- wurtzite zinc(II) oxide, complex formed by Ag on the Zn site and N on the O site (Ag_Zn–N_O), charge +3, spin 1/2, about Cs symmetry, nucleus: Ag with 2 O at 2.00 Å and 1 N at 2.04 Å, part of the defect, 2.04 Å from the atom with the most spin: DD-PBE0 on HSE06 geometries (remark: transition-metal guests' couplings missed their lab check; the orbital term is left out, and may be large) a_iso(¹⁰⁷Ag) -6.91 MHz, ¹⁰⁷Ag dipolar hyperfine coupling T (A∥ = a_iso + 2T) 5.76 MHz